{"compound": "RbKPb2P2", "space_group": "P3m1", "method": "PBEsol", "elastic Debye temperature θD [K]": 174.4}
{"compound": "Sr2InBi5", "space_group": "Cmmm, No. 65", "method": "PET-MAD-S 1.6 (machine-learned potential)", "elastic Debye temperature θD [K]": 116.7}
{"compound": "SrCa2YTe4", "space_group": "P2/m, No. 10", "method": "PBEsol", "elastic Debye temperature θD [K]": 240.0}
{"compound": "Al3In3N3P2As", "space_group": "P1, No. 1", "method": "PET-OMat-S (machine-learned potential)", "elastic Debye temperature θD [K]": 379.0}